MoSi2-type Ti2Pd, Pb substitutional on Pd (PbPd), 1 in every 9 substituted; LDA; density of states within about 0.4 eV of the Fermi level: 0.879 states/eV per atom
Mo1 Se3 Te1 Zr1 (space group P3m1), Cl substitutional on Se (ClSe) (site 2 of 3), 1 in every 12 substituted; HSE06; density of states within about 0.4 eV of the Fermi level: 0.326 states/eV per atom
Ag6 Ca1 Ga4 (space group P-6m2), Pt substitutional on Ag (PtAg) (10-fold site), 1 in every 18 substituted; r²SCAN; density of states within about 0.4 eV of the Fermi level: 0.348 states/eV per atom
Ga2 Rh1 Sr6 (space group P31m); r²SCAN; density of states within about 0.4 eV of the Fermi level: 0.681 states/eV per atom
Au1 Ba2 Ge3 Pd4 (space group P-4m2); r²SCAN; density of states within about 0.4 eV of the Fermi level: 0.497 states/eV per atom
VSn2TaSe8 (space group P2/m); rVV10; density of states within about 0.4 eV of the Fermi level: 0.554 states/eV per atom; spin polarisation near the Fermi level: 28.70 %; largest spin moment on one atom: 0.956 μB
Ga3 In5 Te8 (space group I4/mmm), neutral missing Te atom (VTe) (next to 1 Ga and 5 In), cell size N_atoms = 32; LDA; density of states within about 0.4 eV of the Fermi level: 0.427 states/eV per atom
Ca4 H12 Rh3 (space group Im-3m); PBEsol; density of states within about 0.4 eV of the Fermi level: 0.141 states/eV per atom
Ag3 Al2 Sc1 (space group P63/mmc), Nb substitutional on Sc (NbSc), 1 in every 6 substituted; PBEsol; density of states within about 0.4 eV of the Fermi level: 0.441 states/eV per atom
PdCoGe (space group P-62m), neutral Co-on-Ge antisite (next to 3 Co, 2 Ge and 6 Pd), 27-atom cell; r2SCAN+rVV10 (remark: not the ground state); density of states within about 0.4 eV of the Fermi level: 0.514 states/eV per atom; spin polarisation near the Fermi level: -60.79 %; net spin moment of the cell: 16.54 μB; largest spin moment on one atom: 2.117 μB
C1 Hf2 N3 Nb2 (space group P4/mmm), neutral missing C atom (VC), cell size N_atoms = 32; r²SCAN; density of states within about 0.4 eV of the Fermi level: 0.381 states/eV per atom
HfZr4NbN6 (space group P3m1), neutral Zr vacancy (site 2 of 4), 36-atom cell; r²SCAN; density of states within about 0.4 eV of the Fermi level: 0.297 states/eV per atom
Nb2Pt3S6Se4 (space group P3m1); LDA; density of states within about 0.4 eV of the Fermi level: 0.316 states/eV per atom
Co3 Ga1 Hf3 (space group Cmcm); vdW-DF2; density of states within about 0.4 eV of the Fermi level: 0.825 states/eV per atom
Ru3 Si2 W1 (space group P4/mmm), Ge substitutional on Si (GeSi), 5.56% Ge-doped; BLYP (remark: doubtful); density of states within about 0.4 eV of the Fermi level: 0.427 states/eV per atom
Lu1 Rh1 Sn1 (space group P31m), Cu substitutional on Rh (CuRh) (next to 6 Lu and 3 Sn), 1 in every 9 substituted; HSE06; density of states within about 0.4 eV of the Fermi level: 0.345 states/eV per atom
Ti3Se (space group Pm-3n); HSE06; density of states within about 0.4 eV of the Fermi level: 1.001 states/eV per atom
Al1 Nb6 W1 (space group Pm-3); r²SCAN; density of states within about 0.4 eV of the Fermi level: 0.794 states/eV per atom
As3 B5 In1 P3 (space group Cm), neutral missing B atom (VB) (site 2 of 5), cell size N_atoms = 36; r²SCAN; density of states within about 0.4 eV of the Fermi level: 0.089 states/eV per atom
Al1 Ga1 Ge2 Mn2 (space group Imma); SOGGA; density of states within about 0.4 eV of the Fermi level: 0.540 states/eV per atom; spin polarisation near the Fermi level: -41.14 %; largest spin moment on one atom: 1.708 μB; energy of mixing from MnGaGe and MnAlGe in the P4/nmm structure: 0.763 meV/atom
Y2Pt2Pd4B (space group I4/mmm), Ti substituting for Y, 25% Ti; HSE06; density of states within about 0.4 eV of the Fermi level: 0.275 states/eV per atom; spin polarisation near the Fermi level: 9.53 %; net spin moment of the cell: 2.048 μB; largest spin moment on one atom: 1.381 μB
PdTe2 (palladium ditelluride) (space group Pnma), Br substitutional on Te (BrTe) (site 2 of 2), 1 in every 16 substituted; HSE06; density of states within about 0.4 eV of the Fermi level: 0.374 states/eV per atom
B20 nickel monosilicide, Cd substitutional on Si (CdSi), 1 in every 16 substituted; HSE06; density of states within about 0.4 eV of the Fermi level: 0.223 states/eV per atom
Ga3 La1 (space group P63/mmc), neutral missing Ga atom (VGa), cell size N_atoms = 24; r²SCAN; density of states within about 0.4 eV of the Fermi level: 0.379 states/eV per atom